Within PBEsol+SOC, Ni2P2U [I4/mmm] (uniaxial [110] strain of +2.25%) is found to have a magnetic moment per atom of 0.29 μ_B/atom.

Within LDA, CoMn [P3m1] is found to have a magnetic moment per atom of 0.53 μ_B/atom.

CoIr7 [Fm-3m] was studied in HSE03, where its magnetic moment per atom equals 0.36 μ_B/atom.

F6HgV [R-3] was studied in GAM, where its magnetic moment per atom equals 0.12 μ_B/atom.

LaMn2GeSi [I4mm] (spins alternating (110) planes) was studied in PBEsol, where its magnetic moment per atom equals 0.00 μ_B/atom.

CaCoMoO6Sr [P42/m] was studied in PBEsol, where its magnetic moment per atom equals 0.30 μ_B/atom.

O12ReU3 [Im-3m] (under biaxial strain of +1.5% in the (110) plane) was studied in LDA+U, where its magnetic moment per atom equals 0.06 μ_B/atom.

Within PBEsol, MoO6TaTi [P-31c] is found to have a magnetic moment per atom of 0.33 μ_B/atom.

Within OFR2, Au3Pd3V2 [Fmmm] is found to have a magnetic moment per atom of 0.65 μ_B/atom.

Within LDA, CoNi4Al5 [P3m1] (-2.4% biaxial strain in the (0001) plane) is found to have a magnetic moment per atom of 0.09 μ_B/atom.

Within r2SCAN, Na2UO3 [C2/m] is found to have a magnetic moment per atom of 0.33 μ_B/atom.

Within HISS, Mn4NiC2As [P-6m2] (+1.6% biaxial strain in the (11-20) plane, other dimensions held) is found to have a magnetic moment per atom of 1.62 μ_B/atom.

BiN2U2 [I4/mmm] (under biaxial strain of +0.8% in the (001) plane) was studied in PBEsol, where its magnetic moment per atom equals 0.60 μ_B/atom.

Ta5VCoSb [Pmm2] was studied in r2SCAN, where its magnetic moment per atom equals 0.33 μ_B/atom.

Within TASK, Fe4GaAl5 [P4/mmm] (spins alternating (110) planes) is found to have a magnetic moment per atom of 0.00 μ_B/atom.

AlAsC2Mn4 [P-6m2] (spin-polarized, FM) was studied in r2SCAN, where its magnetic moment per atom equals 1.13 μ_B/atom.